{"compound": "HgZnS2", "space_group": "R3m", "system": "(11-20) surface, 7.9 Å film", "method": "HSE06@PBE", "ionization potential [eV]": 6.57}
{"compound": "Cd2SSe", "space_group": "P3m1, No. 156", "system": "(11-20)-oriented surface, slab thickness = 4.2 Å", "method": "GGA-PBEsol", "ionization potential [eV]": 6.00}
{"compound": "VMo2ReS8", "system": "freestanding sheet", "method": "PBE+SOC", "ionization potential [eV]": 5.76}
{"compound": "HfZr4O10", "space_group": "I4/m", "system": "(100) surface, 8.0 Å film", "method": "PBE0@PBE", "ionization potential [eV]": 5.58}
{"compound": "Zn2SSe", "space_group": "P3m1, No. 156", "system": "(11-20)-oriented surface, slab thickness = 4.0 Å", "method": "GGA-PBE", "ionization potential [eV]": 6.03}
{"compound": "B1 MgSe", "system": "(001)-oriented surface, slab thickness = 10.9 Å", "method": "r²SCAN", "ionization potential [eV]": 5.63}
{"compound": "4H-Ge", "system": "(0001)-oriented surface, d_slab = 6.7 Å, hydrogen termination", "method": "LDA", "ionization potential [eV]": 4.17}
{"compound": "α-cristobalite SiO2", "system": "(001)-oriented surface, slab thickness = 5.3 Å", "observed": "SiO2 (amorphous): ionisation energy 9.4 eV", "method": "LDA", "ionization potential [eV]": 8.22}
{"compound": "LaBiOSe2", "space_group": "P4/nmm, No. 129", "system": "(100)-oriented surface, slab thickness = 8.2 Å", "method": "HSE06@PBE", "ionization potential [eV]": 5.56}
{"compound": "SnGe", "space_group": "F-43m", "system": "(110) surface, 8.6 Å film, hydrogen-capped", "method": "PBE+D3(BJ)", "ionization potential [eV]": 4.49}
{"compound": "B1 ScN", "system": "(001)-oriented surface, slab thickness = 9.0 Å", "method": "r²SCAN", "ionization potential [eV]": 3.68}
{"compound": "GeSi5", "space_group": "Imm2", "system": "(010) surface, 17.4 Å film, hydrogen-capped", "method": "GGA-PBEsol", "ionization potential [eV]": 4.51}
{"compound": "Ga4C3", "space_group": "R-3m", "system": "(11-20) surface, 6.7 Å film", "method": "GGA-PBE", "ionization potential [eV]": 4.08}
{"compound": "tetragonal SrHfO3", "space_group": "I4/mcm, No. 140", "system": "(100)-oriented surface, slab thickness = 5.7 Å", "method": "GGA-PBEsol", "ionization potential [eV]": 5.34}
{"compound": "InGa2Al3N6", "space_group": "Cm, No. 8", "system": "(010)-oriented surface, slab thickness = 9.6 Å", "method": "GGA-PBEsol", "ionization potential [eV]": 6.09}
{"compound": "3R-MoSe2", "system": "freestanding sheet, 2-layer", "method": "PBE+D3(BJ)", "remark": "doubtful", "ionization potential [eV]": 5.05}